MACE-MPA-0 (machine-learned potential) run on Au₃AgZn₄ in R3̄m finished: lowest optical phonon at the zone centre (negative if imaginary) = 37.17 cm⁻¹
MACE-MPA-0 (machine-learned potential) run on Be₅MgS₄Te₂ in P3m1 finished: lowest optical phonon at the zone centre (negative if imaginary) = 45.94 cm⁻¹
SevenNet-l3i5 (machine-learned potential) run on Ni₂AgCuIn₂ in P3m1, -1% biaxial strain in the (11-20) plane finished: lowest optical phonon at the zone centre (negative if imaginary) = 65.96 cm⁻¹
PET-OMAD-S (machine-learned potential) run on Sc₂PBi in P6₃/mmc finished: lowest optical phonon at the zone centre (negative if imaginary) = 53.39 cm⁻¹
SevenNet-0+D3(BJ) (machine-learned potential) run on TaNb₂Se₆H₃ in Cm finished: lowest optical phonon at the zone centre (negative if imaginary) = 59.60 cm⁻¹
SevenNet-0 (machine-learned potential) run on SrNi₃ in R3̄m finished: lowest optical phonon at the zone centre (negative if imaginary) = 56.97 cm⁻¹
GGA-PBEsol run on GaAlB₂N₄ in R3m, +0.5% biaxial strain in the (0001) plane finished: lowest optical phonon at the zone centre (negative if imaginary) = 122.1 cm⁻¹, mean lattice thermal conductivity at 300 K = 23.01 W/(m K), lattice thermal conductivity across the c axis at 300 K = 26.57 W/(m K), mean lattice thermal conductivity at 300 K with a single isotope of each element = 23.63 W/(m K)
r2SCAN meta-GGA run on CuO in F-43m, +2.4% uniaxial strain along [110] finished: lowest optical phonon at the zone centre (negative if imaginary) = 314.5 cm⁻¹
HSE06 hybrid DFT run on LaFeGa₅ in P4/mmm (remark: not the ground state; doubtful) finished: lowest optical phonon at the zone centre (negative if imaginary) = 52.08 cm⁻¹
r2SCAN+D3(BJ) run on HfW₃S₆Te₂ in P3m1 finished: lowest optical phonon at the zone centre (negative if imaginary) = 13.83 cm⁻¹
DFT-LDA run on MnAl₅ in P6̄2m finished: lowest optical phonon at the zone centre (negative if imaginary) = 166.0 cm⁻¹
GGA-PBEsol run on ScTiNi₄ in F4̄3m finished: lowest optical phonon at the zone centre (negative if imaginary) = 64.72 cm⁻¹
GGA-PBEsol run on ZrAuGa₂ in P4/mmm finished: lowest optical phonon at the zone centre (negative if imaginary) = 67.16 cm⁻¹
GGA-PBEsol run on Sn3SiO8 in Immm finished: lowest optical phonon at the zone centre (negative if imaginary) = 98.49 cm⁻¹, mean electronic relative permittivity = 4.428, mean lattice thermal conductivity at 300 K = 16.34 W/(m K), mean lattice thermal conductivity at 300 K with a single isotope of each element = 16.80 W/(m K), long-wavelength refractive index (mean over directions) = 2.104
SevenNet-l3i5+D3(BJ) (machine-learned potential) run on AgHgPTe₄ in Pc finished: lowest optical phonon at the zone centre (negative if imaginary) = 17.14 cm⁻¹
HSEsol run on Li₃Ga in Fm3̄m, -2.4% biaxial strain in the (110) plane finished: lowest optical phonon at the zone centre (negative if imaginary) = 213.5 cm⁻¹
GFN1-xTB (tight binding) run on SiGe₉ in I4̄m2 finished: lowest optical phonon at the zone centre (negative if imaginary) = 50.70 cm⁻¹
MACE-MPA-0 (machine-learned potential) run on SrMg₅ in P6/mmm finished: lowest optical phonon at the zone centre (negative if imaginary) = 42.63 cm⁻¹
r2SCAN meta-GGA run on K₂SnHfSe₄ in P2/m, +3.38% shear strain between [100] and [010] finished: lowest optical phonon at the zone centre (negative if imaginary) = 50.99 cm⁻¹
N12 run on NbCo₂Zn in Fm3̄m, +2.4% biaxial strain in the (001) plane finished: lowest optical phonon at the zone centre (negative if imaginary) = 188.3 cm⁻¹
optB88-vdW run on LiScI₄ in P2/m finished: lowest optical phonon at the zone centre (negative if imaginary) = 50.45 cm⁻¹
rVV10 run on Zr3S2Se4 in P-3m1, +2% biaxial strain in the (0001) plane, other dimensions held finished: lowest optical phonon at the zone centre (negative if imaginary) = 18.78 cm⁻¹
AM05 run on Al₂AsSb in P4/nmm finished: lowest optical phonon at the zone centre (negative if imaginary) = 50.36 cm⁻¹
GGA-PBEsol run on MnAuNi in I4mm (remark: not the ground state) finished: lowest optical phonon at the zone centre (negative if imaginary) = 152.0 cm⁻¹
DFT-LDA run on Cd₂HgS₂Te in Imm2, +3% biaxial strain in the (010) plane, other dimensions held finished: lowest optical phonon at the zone centre (negative if imaginary) = 33.81 cm⁻¹
GGA-PBEsol run on YLuTaAsO₈ in I4̄m2 finished: lowest optical phonon at the zone centre (negative if imaginary) = 76.29 cm⁻¹, mean electronic relative permittivity = 3.840, long-wavelength refractive index (mean over directions) = 1.960, birefringence (extraordinary less ordinary index) = 0.163
r2SCAN meta-GGA run on TiTaMnNi in F4̄3m, -0.5% biaxial strain in the (001) plane finished: lowest optical phonon at the zone centre (negative if imaginary) = 174.8 cm⁻¹
SevenNet-0 (machine-learned potential) run on Y₃Zn₂Ga in P4/mmm finished: lowest optical phonon at the zone centre (negative if imaginary) = 59.63 cm⁻¹
GGA-PBEsol run on Nb2GaC in R3m finished: lowest optical phonon at the zone centre (negative if imaginary) = 114.1 cm⁻¹
PET-OMat-S (machine-learned potential) run on Sc₄InYN₆ in C2/m finished: lowest optical phonon at the zone centre (negative if imaginary) = 129.4 cm⁻¹, mean lattice thermal conductivity at 300 K = 8.204 W/(m K), mean lattice thermal conductivity at 300 K with a single isotope of each element = 8.208 W/(m K)
GAM run on SrAgBi in P6₃mc, on the lattice of CaAgBi (remark: doubtful: it relaxed to a cell whose proportions differ from the given one's by over 8%) finished: lowest optical phonon at the zone centre (negative if imaginary) = 17.51 cm⁻¹
GGA-PBEsol run on NaGaGeBrCl₅ in P1 finished: lowest optical phonon at the zone centre (negative if imaginary) = 28.06 cm⁻¹, mean electronic relative permittivity = 3.746, long-wavelength refractive index (mean over directions) = 1.935